Computed values

| Compound | Symmetry | Case | Functional | Remark | Result |
|---|---|---|---|---|---|
| Sc3CoGeSi | Pnma | - | DFT (PBE) | - | total magnetic moment per atom 0.0 μB/atom |
| Mo10Ge3Si3 | Fmm2, no. 42 | - | SCAN | - | near-Fermi-level density of states (DOS, window half-width ≈ 0.4 eV) 0.582 states/eV per atom |
| VReS4 | - | two-dimensional crystal, +2% biaxial strain in its plane | AM05 | - | EA 4.7 eV |
| Cs2Ge2Cl3I3 | P-4m2, no. 115 | - | HSE06@PBE | - | calculated E_gap 1.4 eV |
| Zr2GeSiO8 | I-4, no. 82 | -2% biaxial strain in the (100) plane | PET-OMat-S+D3(BJ) (machine-learned potential) | - | strain energy 9.346 meV per atom; mean in-plane stress σ_∥ (positive = tensile) -7.524 GPa |
| Na4Ag4Se2TeS | I4mm | - | MACE-MPA-0 (machine-learned potential) | - | mean atomic volume 23 Å3/atom |
| CaCuF3 | P2/m, no. 10 | - | DFT (PBE) | doubtful | hole conductivity effective mass (directional harmonic mean) 3.229 m₀ |
| CdMnTi2O6 | R3, no. 146 | +2.4% shear strain between [11-20] and [0001] | DFT (PBE) | - | mean nearest-neighbor separation 1.943 Å; shortest bond length from Ti to its first coordination sphere 1.881 Å; maximum first-shell bond length around titanium 2.135 Å |
| La4Pt3O10 | I4/mmm | - | DFT (PBEsol) | doubtful | near-Fermi-level density of states (DOS, window half-width ≈ 0.4 eV) 0.143 states/eV per atom |
| InLiS | C2/m, no. 12 | - | DFT (PBEsol) | - | near-Fermi-level density of states (DOS, window half-width ≈ 0.4 eV) 0.142 states/eV per atom |
| Ti2Ni2AlP | R3m, no. 160 | - | DFT (r2SCAN) | - | mean atomic volume 14 Å3/atom |
| Ba2ZrSnO6 | P4/mmm, no. 123 | - | PET-OMat-S+D3(BJ) (machine-learned potential) | - | mean atomic volume 15 Å3/atom |